Calculated properties

Crystal & Symmetry & Theory & Result \\
\hline
Ti2NiPt & P4mm & HSE06 & volume 14.8 Å³ per atom \\
orthorhombic Ni₅As & Cmmm, #65 & WC & net magnetic moment 0.00 μB per atom \\